Computed values

According to PBEsol, the gold aluminum telluride AuAlTe2 (I-42d) (remark: without LO-TO splitting) has an ω_max(Γ) of 308 cm⁻¹. At the r2SCAN level, GaAl4P2As3 (I-4m2) (+1.5% uniaxial strain along [110]) (remark: without LO-TO splitting) shows an ω_max(Γ) of 436 cm⁻¹.